Computed values

## W7Mo in R-3m
r2SCAN results
unscreened plasma energy of free electrons: 7.15 eV
lowest plasmon: 10.40 eV
sunlight absorbed by an opaque piece: 38 %
daylight through a 10 nm film: 16 %
width of hyperbolic range: 0.00 eV
mean interband ε2 from 800 to 2500 nm: 21